Calculated properties

C10H9NO5S (P-1) by r2SCAN+rVV10 => C44 2.2 GPa, C55 5.7 GPa, C66 6.7 GPa, C14 -1.7 GPa, C15 -1.6 GPa, C16 1.8 GPa
SO3 (P21/c) by r2SCAN+rVV10 => C44 8.3 GPa, C55 8.0 GPa, C66 14.0 GPa, C15 2.4 GPa, C25 2.2 GPa, C35 -1.3 GPa
O9P2Ti2 (P-1, No. 2) by r2SCAN meta-GGA => C11 112 GPa, C12 24.5 GPa, C13 28.6 GPa, C22 33.1 GPa, C23 25.1 GPa, C33 89.3 GPa
IrRhSi2Sr2 (P-4m2, No. 115) by r2SCAN+rVV10 => C11 159 GPa, C12 52.4 GPa, C13 19.0 GPa, C33 28.5 GPa, C44 24.4 GPa, C66 82.7 GPa
Ca2MgWO6 (calcium magnesium tungstate) (P21/c, No. 14) by r2SCAN meta-GGA => C46 0.6 GPa
Au4Ga3La2Si (P-4m2, No. 115) by r2SCAN meta-GGA => C11 156 GPa, C12 60.6 GPa, C13 90.3 GPa, C33 144 GPa, C44 44.2 GPa, C66 30.2 GPa
CaO6W2 (C2/m, No. 12) by r2SCAN+U => C11 237 GPa, C12 138 GPa, C13 62.0 GPa, C22 226 GPa, C23 62.3 GPa, C33 105 GPa
C12H14AgN3O3S (Pc, No. 7) by r2SCAN+rVV10 => C11 37.2 GPa, C12 13.2 GPa, C13 27.0 GPa, C22 32.3 GPa, C23 13.9 GPa, C33 34.9 GPa
TbCuB5O10 (Ibam) by r2SCAN meta-GGA => C11 124 GPa, C12 67.6 GPa, C13 50.1 GPa, C22 304 GPa, C23 185 GPa, C33 474 GPa
β-RuP4 (P-1) by r2SCAN meta-GGA => C24 2.6 GPa, C25 5.0 GPa, C26 -16.9 GPa, C34 7.3 GPa, C35 -1.5 GPa, C36 18.4 GPa
Pt2Sr3Zn3 (Cmcm, No. 63) by r2SCAN meta-GGA => C44 17.6 GPa, C55 27.4 GPa, C66 20.5 GPa
Ruddlesden-Popper F7K3Mn2 by r2SCAN+U => C11 105 GPa, C12 28.3 GPa, C13 32.6 GPa, C33 96.6 GPa, C44 19.2 GPa, C66 20.3 GPa
Ta3Rh5 (Cmmm) by r2SCAN meta-GGA => C11 387 GPa, C12 200 GPa, C13 244 GPa, C22 351 GPa, C23 197 GPa, C33 336 GPa
MgCuIn2 (Cmcm) by r2SCAN meta-GGA => C11 101 GPa, C12 37.9 GPa, C13 54.9 GPa, C22 119 GPa, C23 48.8 GPa, C33 98.0 GPa
Ba3Ga4O9 (P-1, No. 2) by r2SCAN meta-GGA => C24 -8.4 GPa, C25 -11.7 GPa, C26 2.1 GPa, C34 -6.1 GPa, C35 0.1 GPa, C36 -2.6 GPa
CaGa2PtZn (Imm2, No. 44) by r2SCAN meta-GGA => C44 29.4 GPa, C55 30.8 GPa, C66 23.6 GPa
AgGaO4Pt (Imma, No. 74) by r2SCAN meta-GGA => C44 64.8 GPa, C55 40.7 GPa, C66 30.1 GPa
YZr2Ga (Cmcm) by r2SCAN meta-GGA => C44 40.1 GPa, C55 50.2 GPa, C66 41.4 GPa
Ti2Ni2Cu3 (C2/m) by r2SCAN meta-GGA => C44 106 GPa, C55 64.8 GPa, C66 108 GPa, C15 -18.4 GPa, C25 8.9 GPa, C35 1.5 GPa
Nb5Pd2Ta2 (P-1, No. 2) by r2SCAN meta-GGA => C24 -3.2 GPa, C25 1.2 GPa, C26 3.3 GPa, C34 -4.1 GPa, C35 -5.4 GPa, C36 -0.9 GPa
AuCa8In2 (C2/m, No. 12) by r2SCAN meta-GGA => C11 43.0 GPa, C12 18.2 GPa, C13 17.5 GPa, C22 56.4 GPa, C23 20.3 GPa, C33 47.0 GPa
Ca3Ir2Mn2O12 (P1, No. 1) by r2SCAN+U => C45 5.3 GPa, C46 -5.0 GPa, C56 -2.9 GPa
Se2Te (P2, No. 3) by r2SCAN+rVV10 => C44 7.1 GPa, C55 24.1 GPa, C66 22.3 GPa, C15 1.9 GPa, C25 9.1 GPa, C35 -9.0 GPa
B2C2Sc (Pbam, No. 55) by r2SCAN meta-GGA => C44 94.7 GPa, C55 85.3 GPa, C66 271 GPa